Ca2Sb2O7 (Fd-3m)
functional: TASK
calculated direct–fundamental bandgap difference (TASK): 0.00 eV